| Compound | Symmetry | Case | Functional | Enthalpy relative to the Cmcm phase [meV atom⁻¹] |
|---|---|---|---|---|
| orthorhombic RbHS | Cmc2<sub>1</sub> | at 3 gigapascals | r2SCAN | 4.340 |